Simulation summary

K3SmDy2S6 (space group C2/m)
functional: HSE
remark: 4f levels left out
theoretical smallest direct gap: 3.59 eV

hcp In (space group P6_3/mmc)
functional: r²SCAN
CIELAB lightness: 97
CIELAB red-green coordinate a*: 0.00
CIELAB yellow-blue coordinate b*: 0.00
chroma (C*ab): 0.00

Ag2Au3Zn8 (space group C2/m)
functional: r²SCAN
Ag 4d PDOS at EF (states/eV/Ag atom): 0.035
Au 5d PDOS at EF (states/eV/Au atom): 0.049
Zn 3d PDOS at EF (states/eV/Zn atom): 0.004

Pd3Cu2As (space group Cmmm)
functional: r²SCAN
mean Bader atomic volume of palladium: 15.6 Å^3
mean Bader atomic volume of copper: 11.3 Å^3
mean Bader atomic volume of arsenic: 14.8 Å^3

YFe2Al2B (space group P4/mmm)
functional: r²SCAN
atomic volume: 14.7 Å³/atom

Cd2Al2Se5 (space group P2_1)
functional: r2SCAN+rVV10
avg. Bader charge (Cd): 0.82 e
avg. Bader charge (Al): 2.22 e
avg. Bader charge (Se): -1.22 e

Zr2Pd4In3 (space group P-3m1)
functional: r²SCAN
In 5p PDOS per atom integrated over occupied states: 2.3
centre of gravity of the occupied In 5p states with respect to the Fermi energy: -3.28 eV

BiMgRuO6 (space group P-31c)
functional: r²SCAN
shear modulus of elasticity: 61.0 GPa
Young's modulus: 157 GPa
lateral contraction ratio ν: 0.28
calculated density: 6.68 g/cm³
B: 111 GPa
universal anisotropy factor AU: 0.56